Relaxed structures from a DFT study of Tl on Si's site at the Lomer edge dislocation in Si (Fd-3m)

They can include metastable forms and reference structures, such as a clean host or a free molecule. Learned potentials proposed many of the starting structures, and made any amorphous part.

The defect in the dipole's cell (Si559Tl, charge -1), relaxed in r2SCAN:
560
Lattice="19.118 -19.3038 -1.9265 19.1181 19.3038 1.9234 0 0 15.3992" pbc="T T T"
Si 19.203 -17.247 -0.001
Si 21.218 -15.866 -0.002
Si 17.403 -15.828 0.005
Si 15.893 -11.681 -0.001
Si 19.631 -11.737 -0.002
Si 23.47 -11.733 -0.003
Si 12.126 -11.557 -0.001
Si 25.448 -10.368 -0.003
Si 10.194 -10.292 0
Si 14.049 -10.294 -0.001
Si 17.783 -10.319 -0.001
Si 21.553 -10.343 -0.002
Si 8.273 -6.473 0
Si 12.114 -6.473 -0.001
Si 15.825 -6.31 -0.001
Si 19.529 -6.194 -0.001
Si 23.4 -6.162 -0.002
Si 27.349 -6.054 0.026
Si 31.274 -6.055 0.026
Si 10.193 -5.239 -0.001
Si 6.49 -5.023 -0.001
Si 13.897 -5.024 -0.001
Si 17.576 -4.815 -0.002
Si 21.392 -4.805 -0.003
Si 25.291 -4.734 -0.006
Si 33.333 -4.735 -0.006
Si 9.003 -1.245 -0.001
Si 11.384 -1.246 0
Si 5.415 -0.765 0
Si 14.972 -0.764 -0.001
Si 1.548 -0.707 0.001
Si 18.84 -0.706 0
Si 22.707 -0.661 -0.001
Si 35.917 -0.661 -0.003
Si 26.593 -0.505 0.012
Si 32.031 -0.505 0.011
Si 29.312 -4.652 0.101
Si 18.848 -18.592 1.922
Si 17.586 -14.477 1.928
Si 21.396 -14.496 1.923
Si 19.536 -13.102 1.925
Si 23.396 -13.136 1.922
Si 15.825 -12.993 1.924
Si 10.194 -9.012 1.924
Si 14.049 -9.009 1.924
Si 17.782 -8.984 1.924
Si 21.553 -8.952 1.923
Si 25.441 -8.949 1.934
Si 29.312 -8.928 1.925
Si 8.262 -7.747 1.925
Si 12.125 -7.747 1.924
Si 15.893 -7.622 1.924
Si 19.626 -7.562 1.923
Si 23.47 -7.568 1.922
Si 27.357 -7.503 1.932
Si 10.193 -3.993 1.924
Si 6.583 -3.722 1.924
Si 13.804 -3.722 1.924
Si 17.387 -3.459 1.923
Si 21.213 -3.434 1.922
Si 25.158 -3.34 1.92
Si 33.466 -3.34 1.92
Si 29.312 -3.136 1.942
Si 8.505 -2.478 1.924
Si 11.882 -2.479 1.925
Si 4.987 -2.099 1.925
Si 15.4 -2.098 1.923
Si 19.195 -2.052 1.923
Si 23.052 -2.017 1.922
Si 35.571 -2.017 1.92
Si 27.05 -1.892 1.911
Si 31.573 -1.893 1.91
Si 7.94 1.896 1.925
Si 12.447 1.895 1.925
Si 3.941 2.023 1.925
Si 16.447 2.023 1.924
Si 20.303 2.057 1.924
Si 24.08 2.12 1.937
Si 34.544 2.12 1.934
Si 27.625 2.478 1.916
Si 30.999 2.477 1.917
Si 10.193 3.111 1.924
Si 6.045 3.344 1.924
Si 14.341 3.343 1.925
Si 18.287 3.438 1.924
Si 22.102 3.476 1.931
Si 25.7 3.721 1.923
Si 32.923 3.721 1.922
Si 29.312 3.994 1.924
Si 8.258 7.485 1.924
Si 12.129 7.485 1.924
Si 16.035 7.57 1.924
Si 19.875 7.567 1.924
Si 23.612 7.624 1.923
Si 27.38 7.747 1.923
Si 10.193 8.929 1.924
Si 14.057 8.935 1.924
Si 17.952 8.959 1.924
Si 21.723 8.985 1.923
Si 25.456 9.01 1.924
Si 23.68 12.994 1.923
Si 16.105 13.141 1.924
Si 19.975 13.11 1.924
Si 18.113 14.499 1.922
Si 21.929 14.488 1.923
Si 19.198 -17.25 3.847
Si 21.214 -15.869 3.846
Si 17.391 -15.84 3.847
Si 15.892 -11.68 3.849
Si 19.632 -11.734 3.847
Si 12.126 -11.555 3.849
Si 10.194 -10.291 3.849
Si 14.049 -10.292 3.849
Si 17.782 -10.32 3.849
Si 21.553 -10.343 3.847
Si 8.273 -6.472 3.85
Si 12.114 -6.472 3.849
Si 15.826 -6.31 3.849
Si 19.531 -6.194 3.848
Si 23.398 -6.165 3.847
Si 27.351 -6.035 3.846
Si 31.273 -6.036 3.846
Si 10.193 -5.239 3.849
Si 6.49 -5.023 3.849
Si 13.898 -5.023 3.849
Si 17.578 -4.815 3.848
Si 21.395 -4.806 3.847
Si 25.288 -4.737 3.846
Si 33.335 -4.738 3.846
Si 9.003 -1.245 3.849
Si 11.384 -1.246 3.849
Si 5.411 -0.766 3.849
Si 14.976 -0.765 3.849
Si 1.54 -0.709 3.849
Si 18.848 -0.709 3.848
Si 22.721 -0.666 3.848
Si 35.903 -0.665 3.846
Si 26.662 -0.547 3.842
Si 31.962 -0.547 3.84
Si 7.545 0.544 3.849
Si 12.841 0.544 3.849
Si 3.604 0.668 3.849
Si 16.783 0.668 3.848
Si 20.657 0.712 3.848
Si 24.527 0.77 3.848
Si 34.098 0.771 3.846
Si 28.12 1.244 3.844
Si 30.504 1.244 3.844
Si 10.194 4.572 3.849
Si 6.171 4.741 3.849
Si 14.216 4.74 3.85
Si 18.109 4.808 3.849
Si 25.609 5.023 3.848
Si 33.014 5.023 3.847
Si 29.312 5.239 3.849
Si 8.232 6.036 3.849
Si 12.155 6.036 3.849
Si 16.109 6.167 3.849
Si 23.68 6.311 3.849
Si 27.391 6.473 3.849
Si 31.232 6.473 3.848
Si 21.723 10.321 3.849
Si 25.456 10.294 3.848
Si 17.953 10.35 3.849
Si 16.036 11.735 3.848
Si 19.879 11.742 3.849
Si 23.613 11.682 3.848
Si 22.118 15.844 3.848
Si 18.292 15.87 3.848
Si 20.31 17.252 3.848
Si 23.465 -11.74 3.851
Si 25.441 -10.38 3.853
Si 29.312 -4.562 3.864
Si 21.919 4.826 3.854
Si 19.97 6.202 3.851
Si 14.064 10.355 3.86
Si 12.148 11.801 3.858
Si 18.849 -18.592 5.773
Si 17.586 -14.477 5.767
Si 21.392 -14.501 5.772
Si 19.535 -13.102 5.769
Si 23.39 -13.144 5.771
Si 15.824 -12.994 5.773
Si 10.194 -9.012 5.774
Si 14.05 -9.009 5.774
Si 17.783 -8.984 5.773
Si 21.553 -8.953 5.773
Si 25.448 -8.937 5.772
Si 29.312 -8.925 5.772
Si 8.262 -7.747 5.775
Si 12.125 -7.747 5.774
Si 15.893 -7.622 5.774
Si 19.627 -7.562 5.773
Si 23.47 -7.568 5.773
Si 27.372 -7.481 5.772
Si 10.193 -3.993 5.774
Si 6.582 -3.722 5.774
Si 13.805 -3.722 5.774
Si 17.389 -3.459 5.773
Si 21.216 -3.435 5.773
Si 25.164 -3.341 5.772
Si 33.46 -3.341 5.772
Si 29.312 -3.112 5.772
Si 8.505 -2.478 5.774
Si 11.882 -2.479 5.774
Si 4.986 -2.099 5.774
Si 15.401 -2.098 5.773
Si 19.198 -2.052 5.773
Si 23.057 -2.018 5.773
Si 35.567 -2.018 5.772
Si 27.058 -1.89 5.773
Si 31.566 -1.891 5.772
Si 7.939 1.894 5.774
Si 12.448 1.894 5.774
Si 3.938 2.021 5.774
Si 16.45 2.021 5.773
Si 20.307 2.054 5.773
Si 24.103 2.1 5.774
Si 34.521 2.101 5.771
Si 27.623 2.475 5.772
Si 31 2.474 5.772
Si 10.193 3.109 5.773
Si 6.044 3.342 5.773
Si 14.343 3.341 5.774
Si 18.291 3.436 5.773
Si 22.115 3.463 5.773
Si 25.702 3.722 5.773
Si 32.921 3.721 5.772
Si 29.312 3.991 5.772
Si 8.257 7.481 5.776
Si 12.13 7.482 5.776
Si 16.04 7.564 5.778
Si 19.874 7.57 5.774
Si 23.613 7.624 5.773
Si 27.38 7.748 5.773
Si 10.193 8.926 5.775
Si 14.064 8.925 5.779
Si 17.952 8.96 5.774
Si 21.723 8.985 5.773
Si 25.456 9.011 5.773
Si 23.68 12.994 5.773
Si 16.108 13.138 5.773
Si 19.974 13.11 5.773
Si 18.11 14.499 5.773
Si 21.927 14.488 5.773
Si 19.202 -17.248 7.697
Si 21.216 -15.868 7.698
Si 17.402 -15.828 7.689
Si 15.893 -11.681 7.698
Si 19.63 -11.738 7.697
Si 23.465 -11.741 7.692
Si 12.126 -11.557 7.698
Si 25.441 -10.38 7.691
Si 10.194 -10.293 7.699
Si 14.049 -10.294 7.698
Si 17.782 -10.32 7.698
Si 21.552 -10.345 7.697
Si 8.273 -6.472 7.699
Si 12.114 -6.472 7.699
Si 15.826 -6.31 7.699
Si 19.531 -6.194 7.698
Si 23.398 -6.165 7.698
Si 27.351 -6.036 7.698
Si 31.273 -6.036 7.698
Si 10.193 -5.239 7.699
Si 6.49 -5.023 7.699
Si 13.898 -5.023 7.699
Si 17.578 -4.815 7.698
Si 21.395 -4.806 7.698
Si 25.289 -4.737 7.699
Si 33.335 -4.738 7.698
Si 29.312 -4.562 7.681
Si 9.003 -1.245 7.699
Si 11.385 -1.245 7.699
Si 5.411 -0.766 7.699
Si 14.976 -0.765 7.698
Si 1.54 -0.709 7.699
Si 18.848 -0.709 7.698
Si 22.721 -0.665 7.699
Si 35.903 -0.665 7.697
Si 26.663 -0.547 7.704
Si 31.962 -0.547 7.703
Si 7.546 0.544 7.699
Si 12.841 0.544 7.699
Si 3.604 0.668 7.699
Si 16.783 0.668 7.698
Si 20.657 0.712 7.698
Si 24.527 0.77 7.699
Si 34.097 0.771 7.697
Si 28.12 1.244 7.7
Si 30.504 1.244 7.701
Si 10.194 4.57 7.699
Si 6.17 4.739 7.698
Si 14.218 4.738 7.699
Si 18.113 4.804 7.698
Si 21.92 4.826 7.693
Si 25.609 5.023 7.698
Si 33.014 5.023 7.697
Si 29.312 5.238 7.696
Si 8.232 6.032 7.698
Si 12.155 6.032 7.698
Si 16.114 6.16 7.698
Si 19.971 6.201 7.696
Si 23.681 6.311 7.697
Si 27.391 6.473 7.697
Si 31.232 6.473 7.696
Si 17.953 10.349 7.699
Si 21.723 10.321 7.698
Si 25.456 10.295 7.698
Si 14.058 10.367 7.698
Si 16.036 11.736 7.699
Si 19.878 11.742 7.698
Si 23.612 11.682 7.698
Si 12.133 11.823 7.699
Si 22.116 15.844 7.698
Si 18.289 15.869 7.698
Si 20.307 17.251 7.698
Si 18.856 -18.591 9.623
Si 17.584 -14.48 9.621
Si 21.396 -14.496 9.622
Si 19.534 -13.104 9.622
Si 23.396 -13.136 9.622
Si 15.825 -12.994 9.623
Si 10.194 -9.012 9.624
Si 14.049 -9.01 9.623
Si 17.782 -8.984 9.623
Si 21.552 -8.954 9.621
Si 25.44 -8.95 9.61
Si 29.312 -8.929 9.619
Si 8.262 -7.748 9.624
Si 12.125 -7.748 9.624
Si 15.892 -7.623 9.623
Si 19.626 -7.563 9.622
Si 23.469 -7.569 9.622
Si 27.357 -7.504 9.612
Si 10.193 -3.993 9.624
Si 6.583 -3.722 9.624
Si 13.804 -3.722 9.624
Si 17.387 -3.459 9.623
Si 21.213 -3.434 9.623
Si 25.158 -3.34 9.624
Si 33.466 -3.34 9.624
Si 29.312 -3.136 9.603
Si 8.505 -2.478 9.624
Si 11.882 -2.479 9.624
Si 4.987 -2.098 9.625
Si 15.4 -2.098 9.623
Si 19.195 -2.052 9.624
Si 23.052 -2.017 9.624
Si 35.571 -2.017 9.623
Si 27.051 -1.892 9.634
Si 31.573 -1.893 9.633
Si 7.94 1.895 9.624
Si 12.447 1.895 9.624
Si 3.94 2.022 9.623
Si 16.447 2.022 9.623
Si 20.303 2.056 9.623
Si 24.081 2.119 9.611
Si 34.543 2.12 9.607
Si 27.625 2.478 9.628
Si 30.998 2.477 9.628
Si 10.193 3.11 9.624
Si 6.045 3.342 9.623
Si 14.342 3.342 9.624
Si 18.288 3.436 9.624
Si 22.103 3.476 9.616
Si 25.7 3.721 9.623
Si 32.923 3.721 9.621
Si 29.312 3.995 9.621
Si 8.257 7.481 9.621
Si 12.13 7.481 9.621
Si 16.04 7.563 9.619
Si 19.876 7.566 9.622
Si 23.612 7.623 9.623
Si 27.38 7.746 9.622
Si 10.194 8.926 9.622
Si 14.064 8.924 9.617
Si 17.954 8.957 9.623
Si 21.723 8.984 9.623
Si 25.456 9.01 9.623
Si 23.68 12.994 9.623
Si 16.108 13.138 9.624
Si 19.974 13.11 9.623
Si 18.11 14.499 9.624
Si 21.927 14.488 9.623
Si 29.311 -4.653 11.444
Si 19.202 -17.247 11.548
Si 21.217 -15.866 11.547
Si 17.397 -15.834 11.547
Si 15.894 -11.681 11.548
Si 19.631 -11.737 11.547
Si 23.47 -11.733 11.547
Si 12.126 -11.557 11.549
Si 25.448 -10.369 11.547
Si 10.194 -10.293 11.549
Si 14.049 -10.294 11.548
Si 17.783 -10.319 11.548
Si 21.553 -10.344 11.547
Si 8.273 -6.473 11.549
Si 12.114 -6.473 11.548
Si 15.825 -6.31 11.548
Si 19.529 -6.194 11.547
Si 23.4 -6.163 11.546
Si 27.349 -6.055 11.518
Si 31.274 -6.055 11.518
Si 10.193 -5.239 11.549
Si 6.49 -5.023 11.549
Si 13.897 -5.024 11.548
Si 17.576 -4.816 11.548
Si 21.392 -4.806 11.548
Si 33.333 -4.735 11.55
Si 9.003 -1.245 11.548
Si 11.384 -1.246 11.549
Si 5.414 -0.765 11.549
Si 14.972 -0.764 11.548
Si 1.547 -0.707 11.548
Si 18.84 -0.707 11.547
Si 22.708 -0.661 11.548
Si 35.916 -0.661 11.546
Si 26.593 -0.505 11.534
Si 32.031 -0.504 11.532
Si 7.547 0.545 11.549
Si 12.839 0.545 11.549
Si 3.608 0.669 11.549
Si 16.778 0.669 11.548
Si 20.649 0.713 11.548
Si 24.495 0.798 11.528
Si 34.129 0.799 11.525
Si 28.116 1.234 11.548
Si 30.507 1.234 11.549
Si 10.194 4.572 11.548
Si 6.171 4.741 11.548
Si 14.216 4.74 11.549
Si 18.109 4.808 11.549
Si 21.921 4.824 11.548
Si 25.608 5.022 11.548
Si 33.015 5.022 11.547
Si 29.312 5.238 11.547
Si 8.232 6.036 11.548
Si 12.155 6.036 11.548
Si 16.109 6.167 11.549
Si 19.971 6.2 11.548
Si 23.68 6.311 11.548
Si 27.391 6.472 11.547
Si 31.233 6.472 11.547
Si 17.954 10.349 11.548
Si 21.723 10.32 11.547
Si 25.456 10.293 11.548
Si 14.065 10.354 11.536
Si 16.036 11.734 11.548
Si 19.879 11.741 11.548
Si 23.613 11.681 11.547
Si 12.148 11.8 11.539
Si 22.118 15.845 11.548
Si 18.292 15.87 11.549
Si 20.31 17.252 11.548
Si 25.29 -4.734 11.55
Si 18.857 -18.591 13.473
Si 17.585 -14.479 13.473
Si 21.396 -14.495 13.472
Si 19.535 -13.103 13.472
Si 23.396 -13.136 13.472
Si 15.825 -12.993 13.473
Si 10.194 -9.012 13.474
Si 14.05 -9.01 13.473
Si 17.784 -8.983 13.473
Si 21.555 -8.952 13.472
Si 25.455 -8.929 13.472
Si 29.312 -8.923 13.472
Si 8.261 -7.748 13.474
Si 12.125 -7.747 13.473
Si 15.893 -7.623 13.473
Si 19.628 -7.561 13.472
Si 23.472 -7.565 13.472
Si 27.379 -7.474 13.472
Si 10.193 -3.994 13.474
Si 6.587 -3.723 13.474
Si 13.801 -3.723 13.473
Si 17.376 -3.459 13.472
Si 21.185 -3.434 13.472
Si 25.107 -3.324 13.472
Si 33.517 -3.326 13.471
Tl 29.313 -2.982 13.472
Si 8.507 -2.478 13.473
Si 11.88 -2.479 13.474
Si 4.993 -2.098 13.474
Si 15.393 -2.098 13.473
Si 19.179 -2.051 13.473
Si 23.017 -2.022 13.473
Si 35.605 -2.022 13.471
Si 26.894 -1.797 13.472
Si 31.731 -1.797 13.471
Si 7.94 1.896 13.474
Si 12.446 1.895 13.474
Si 3.941 2.023 13.474
Si 16.446 2.023 13.473
Si 20.303 2.057 13.473
Si 24.089 2.111 13.473
Si 34.534 2.111 13.471
Si 27.626 2.475 13.472
Si 30.997 2.474 13.472
Si 10.193 3.111 13.474
Si 6.045 3.343 13.473
Si 14.341 3.343 13.474
Si 18.287 3.438 13.474
Si 22.108 3.47 13.473
Si 25.701 3.72 13.473
Si 32.921 3.719 13.472
Si 29.312 3.992 13.472
Si 8.258 7.485 13.473
Si 12.13 7.484 13.473
Si 16.035 7.57 13.474
Si 19.875 7.567 13.473
Si 23.611 7.624 13.473
Si 27.379 7.746 13.473
Si 10.194 8.929 13.473
Si 14.057 8.935 13.474
Si 17.952 8.959 13.474
Si 21.722 8.985 13.473
Si 25.456 9.01 13.473
Si 23.68 12.994 13.472
Si 16.106 13.141 13.473
Si 19.975 13.11 13.472
Si 18.113 14.499 13.474
Si 21.929 14.488 13.473
Si 7.548 0.545 15.399
Si 12.839 0.545 15.399
Si 3.609 0.669 15.399
Si 16.778 0.67 15.399
Si 20.648 0.713 15.399
Si 24.494 0.799 15.419
Si 34.13 0.799 15.416
Si 28.116 1.234 15.395
Si 30.507 1.233 15.396
Si 10.193 4.573 15.399
Si 6.171 4.742 15.398
Si 14.216 4.741 15.399
Si 18.109 4.809 15.398
Si 21.921 4.824 15.399
Si 25.607 5.023 15.397
Si 33.016 5.022 15.396
Si 29.312 5.238 15.397
Si 8.232 6.037 15.398
Si 12.155 6.037 15.399
Si 16.109 6.167 15.399
Si 19.971 6.201 15.399
Si 23.68 6.311 15.398
Si 27.391 6.472 15.398
Si 31.233 6.472 15.397
Si 21.722 10.321 15.398
Si 25.456 10.294 15.398
Si 14.051 10.375 15.398
Si 17.951 10.351 15.399
Si 16.033 11.738 15.398
Si 19.877 11.743 15.398
Si 23.612 11.681 15.398
Si 12.127 11.83 15.398
Si 22.128 15.844 15.398
Si 18.319 15.872 15.398
Si 20.326 17.253 15.398
